{"formula": "InAl₂PBi₂", "sg": "No. 156", "case": "lattice fixed to that of InAl₂PSb₂", "xc": "HSE06", "near-Fermi-level density of states (DOS, window half-width ≈ 0.2 eV) [states/eV per atom]": 0.049}
{"formula": "BaCaLa2Rh", "sg": "P4/mmm", "xc": "HSE06", "near-Fermi-level density of states (DOS, window half-width ≈ 0.2 eV) [states/eV per atom]": 0.770}
{"formula": "Ca₂AuCu", "sg": "No. 38", "xc": "OFR2", "near-Fermi-level density of states (DOS, window half-width ≈ 0.2 eV) [states/eV per atom]": 0.540, "mean Fermi velocity ⟨v_F⟩ [10⁵ m/s]": 5.177}
{"formula": "YZrSb", "sg": "No. 129", "xc": "r²SCAN", "near-Fermi-level density of states (DOS, window half-width ≈ 0.2 eV) [states/eV per atom]": 0.860, "polarization-averaged intraband plasma energy [eV]": 3.316, "in-plane Drude plasma frequency [eV]": 3.828, "c-axis Drude plasma frequency [eV]": 1.918, "⟨ρλ⟩ (orientational average) [10⁻¹⁶ Ω m²]": 16.12, "basal-plane ρλ [10⁻¹⁶ Ω m²]": 12.28}
{"formula": "Ga3AlAs3Bi", "sg": "R3m", "xc": "PBEsol", "near-Fermi-level density of states (DOS, window half-width ≈ 0.2 eV) [states/eV per atom]": 0.065, "polycrystalline shear modulus in the Voigt-Reuss-Hill approximation [GPa]": 30.78, "polycrystalline Young's modulus (Hill) [GPa]": 78.86, "elastic tensor component C11 [GPa]": 105.6, "elastic tensor component C12 [GPa]": 40.54, "elastic tensor component C13 [GPa]": 33.64}
{"formula": "Cu₃Sc", "sg": "No. 139", "xc": "r2SCAN+SOC", "near-Fermi-level density of states (DOS, window half-width ≈ 0.2 eV) [states/eV per atom]": 0.407, "mean Fermi velocity ⟨v_F⟩ [10⁵ m/s]": 5.420}
{"formula": "SrMgZnGa2", "sg": "I-4m2", "case": "-0.75% biaxial strain in the (110) plane", "xc": "rev-vdW-DF2", "near-Fermi-level density of states (DOS, window half-width ≈ 0.2 eV) [states/eV per atom]": 0.421, "E_strained − E_unstrained [meV per atom]": 0.731, "mean in-plane normal stress in the tension-positive convention [GPa]": -0.717}
{"formula": "Sc₃MoRu₂", "sg": "No. 123", "xc": "HSE06", "near-Fermi-level density of states (DOS, window half-width ≈ 0.2 eV) [states/eV per atom]": 0.564}
{"formula": "YPt₂Ag₃", "sg": "No. 44", "xc": "MS1", "near-Fermi-level density of states (DOS, window half-width ≈ 0.2 eV) [states/eV per atom]": 0.281}
{"formula": "Zr₃Cu₄Ge₂", "sg": "No. 189", "xc": "HISS", "near-Fermi-level density of states (DOS, window half-width ≈ 0.2 eV) [states/eV per atom]": 0.287}
{"formula": "Ta₂BeCo₃", "sg": "No. 166", "xc": "HSE06", "near-Fermi-level density of states (DOS, window half-width ≈ 0.2 eV) [states/eV per atom]": 0.537, "polycrystalline shear modulus in the Voigt-Reuss-Hill approximation [GPa]": 107.4, "polycrystalline Young's modulus (Hill) [GPa]": 281.5, "elastic tensor component C11 [GPa]": 415.6, "elastic tensor component C12 [GPa]": 160.4, "elastic tensor component C13 [GPa]": 160.7}
{"formula": "Zr₂HfN", "sg": "No. 71", "case": "lattice fixed to that of Zr₂TiN", "xc": "HISS", "near-Fermi-level density of states (DOS, window half-width ≈ 0.2 eV) [states/eV per atom]": 0.309, "mean Fermi velocity ⟨v_F⟩ [10⁵ m/s]": 5.589}
{"formula": "ZrSnSe₄", "sg": "No. 12", "xc": "rVV10", "near-Fermi-level density of states (DOS, window half-width ≈ 0.2 eV) [states/eV per atom]": 0.319, "polycrystalline shear modulus in the Voigt-Reuss-Hill approximation [GPa]": 14.86, "polycrystalline Young's modulus (Hill) [GPa]": 39.02, "ν (Hill average)": 0.313}
{"formula": "V₂Ni", "sg": "No. 69", "case": "(010) biaxial strain, ε = -1%", "xc": "HSE06", "near-Fermi-level density of states (DOS, window half-width ≈ 0.2 eV) [states/eV per atom]": 0.668, "mean Fermi velocity ⟨v_F⟩ [10⁵ m/s]": 4.550, "E_strained − E_unstrained [meV per atom]": 2.453, "mean in-plane normal stress in the tension-positive convention [GPa]": -3.057}
{"formula": "NbZr₃", "sg": "No. 25", "case": "lattice fixed to that of HfZr₃", "xc": "rVV10", "near-Fermi-level density of states (DOS, window half-width ≈ 0.2 eV) [states/eV per atom]": 1.551, "mean Fermi velocity ⟨v_F⟩ [10⁵ m/s]": 3.162}
{"formula": "CaAlSb", "sg": "No. 139", "case": "lattice fixed to that of CaMgSb", "xc": "MS-PBEl", "near-Fermi-level density of states (DOS, window half-width ≈ 0.2 eV) [states/eV per atom]": 0.519}
{"formula": "Ru₂CuAg", "sg": "No. 47", "xc": "LDA", "near-Fermi-level density of states (DOS, window half-width ≈ 0.2 eV) [states/eV per atom]": 1.239, "mean Fermi velocity ⟨v_F⟩ [10⁵ m/s]": 3.321}
{"formula": "ZrTa₂Ru₃", "sg": "No. 123", "xc": "HSE06", "near-Fermi-level density of states (DOS, window half-width ≈ 0.2 eV) [states/eV per atom]": 0.592}
{"formula": "Ti₃MoSi₂", "sg": "No. 42", "case": "uniaxial strain ε = +2% along [010]", "xc": "LDA", "near-Fermi-level density of states (DOS, window half-width ≈ 0.2 eV) [states/eV per atom]": 0.758, "E_strained − E_unstrained [meV per atom]": 5.278, "uniaxial stress (tension positive) [GPa]": 5.674}
{"formula": "Ti₄NbCo", "sg": "No. 123", "case": "under +4.5% shear between [001] and [100]", "xc": "r²SCAN", "near-Fermi-level density of states (DOS, window half-width ≈ 0.2 eV) [states/eV per atom]": 1.038, "DOS spin polarization near E_F [%]": 2.37, "maximum local spin moment [μB]": 1.187, "E_strained − E_unstrained [meV per atom]": 5.631, "shear stress σ_s [GPa]": 2.495}
{"formula": "YPd₂Zn", "sg": "No. 225", "xc": "r2SCAN-L", "near-Fermi-level density of states (DOS, window half-width ≈ 0.2 eV) [states/eV per atom]": 0.534, "mean Fermi velocity ⟨v_F⟩ [10⁵ m/s]": 6.923}
{"formula": "Cd₃SnSeTe₃", "sg": "No. 123", "xc": "LDA", "near-Fermi-level density of states (DOS, window half-width ≈ 0.2 eV) [states/eV per atom]": 0.259}
{"formula": "LaIrNi", "sg": "No. 187", "xc": "HSE06", "near-Fermi-level density of states (DOS, window half-width ≈ 0.2 eV) [states/eV per atom]": 0.329, "mean Fermi velocity ⟨v_F⟩ [10⁵ m/s]": 2.814}
{"formula": "AuCuCoSn", "sg": "No. 156", "case": "at a pressure of 15 GPa", "xc": "r²SCAN", "near-Fermi-level density of states (DOS, window half-width ≈ 0.2 eV) [states/eV per atom]": 0.513, "mean Fermi velocity ⟨v_F⟩ [10⁵ m/s]": 4.172, "polarization-averaged intraband plasma energy [eV]": 4.209, "in-plane Drude plasma frequency [eV]": 4.542, "c-axis Drude plasma frequency [eV]": 3.448, "⟨ρλ⟩ (orientational average) [10⁻¹⁶ Ω m²]": 13.05}
{"formula": "HfZrHgIn", "sg": "No. 139", "case": "at a pressure of 15 GPa", "xc": "LDA", "near-Fermi-level density of states (DOS, window half-width ≈ 0.2 eV) [states/eV per atom]": 0.660}
{"formula": "TiTaAl6", "sg": "P4/mmm", "xc": "MS-PBEl", "near-Fermi-level density of states (DOS, window half-width ≈ 0.2 eV) [states/eV per atom]": 0.274}
{"formula": "Ni8N", "sg": "Fm-3m", "xc": "PBEsol", "near-Fermi-level density of states (DOS, window half-width ≈ 0.2 eV) [states/eV per atom]": 1.379, "DOS spin polarization near E_F [%]": -41.61, "polycrystalline shear modulus in the Voigt-Reuss-Hill approximation [GPa]": 76.06, "polycrystalline Young's modulus (Hill) [GPa]": 205.5, "elastic tensor component C11 [GPa]": 308.8, "elastic tensor component C12 [GPa]": 190.6}
{"formula": "GdFe₂", "sg": "No. 216", "xc": "r²SCAN", "near-Fermi-level density of states (DOS, window half-width ≈ 0.2 eV) [states/eV per atom]": 0.832, "DOS spin polarization near E_F [%]": -70.98, "maximum local spin moment [μB]": 7.756}
{"formula": "Au₂Ag₂SnSb", "sg": "No. 107", "xc": "LDA", "near-Fermi-level density of states (DOS, window half-width ≈ 0.2 eV) [states/eV per atom]": 0.365}
{"formula": "TiCo₂Al₂", "sg": "No. 139", "xc": "optB86b-vdW", "near-Fermi-level density of states (DOS, window half-width ≈ 0.2 eV) [states/eV per atom]": 0.903, "DOS spin polarization near E_F [%]": -22.66, "maximum local spin moment [μB]": 1.261}
{"formula": "TaRh₂Zn", "sg": "No. 139", "xc": "LDA", "near-Fermi-level density of states (DOS, window half-width ≈ 0.2 eV) [states/eV per atom]": 0.316, "mean Fermi velocity ⟨v_F⟩ [10⁵ m/s]": 6.234}
{"formula": "CaScTaAu₂", "sg": "No. 119", "xc": "r²SCAN", "near-Fermi-level density of states (DOS, window half-width ≈ 0.2 eV) [states/eV per atom]": 0.982, "polarization-averaged intraband plasma energy [eV]": 1.677, "in-plane Drude plasma frequency [eV]": 1.659, "c-axis Drude plasma frequency [eV]": 1.713, "⟨ρλ⟩ (orientational average) [10⁻¹⁶ Ω m²]": 44.24, "basal-plane ρλ [10⁻¹⁶ Ω m²]": 46.08}